DFT results

r2SCAN+rVV10 gives KAlP2S6 [Fdd2] an electrons per atom (filled shells, K 3p) of 6.0, a band centre from the valence band top (filled shells, K 3p) of -12.37 eV, an electrons per atom (filled shells, Al 3p) of 1.7, an electrons per atom (filled shells, P 3p) of 2.9, an electrons per atom (filled shells, S 3p) of 4.6 and a band centre from the valence band top (filled shells, S 3p) of -2.14 eV. DFT (r2SCAN) gives Sc2HfS4 [Cmmm] (remark: metallic, and in good metals electrons carry most of the heat) an electronic thermal conductivity by Wiedemann Franz at 300 K (PBEsol) of 20 W/(m K), a bulk over shear modulus of 1.44, a longitudinal sound speed of 5.66 km/s, a transverse sound speed of 3.40 km/s, a mean sound speed of 3.76 km/s, a Debye temperature of 414 K and a minimum lattice thermal conductivity of 0.95 W/(m K). DFT (r2SCAN) gives Mg₈Ag₂Au [C2/m, monoclinic] a reflectance (450 nm) of 78 %, a reflectance (550 nm) of 80 %, a reflectance (633 nm) of 80 % and a reflectance (650 nm) of 79 %. r2SCAN+U predicts that CaCu3(P2O7)2 [P21/c] has a volume of 11.2 Å³ per atom. DFT (r2SCAN) predicts that Co₂ZnGe₂ [Pmma, orthorhombic] has a formation energy of -0.02 eV per atom. DFT (r2SCAN) gives Zr₁₂Co₆Bi [Im-3, cubic] a nearest neighbours (Zr–Co) of 2.36 Å and a nearest neighbours (Zr–Bi) of 3.25 Å. DFT (r2SCAN) predicts that Nb₂MnNi₃ [P6₃/mmc, hexagonal] has a nearest neighbours (Ni–Ni) of 2.36 Å, a nearest neighbours (Mn–Ni) of 2.42 Å and a nearest neighbours (Nb–Ni) of 2.80 Å. DFT (r2SCAN) gives Li₂USeS₂ [C2/m, monoclinic] a states at the Fermi level per eV per atom of its element (U 6d) of 0.043, a states at the Fermi level per eV per atom of its element (U 5f) of 0.54, a states at the Fermi level per eV per atom of its element (Se 4p) of 0.028 and a states at the Fermi level per eV per atom of its element (S 3p) of 0.020.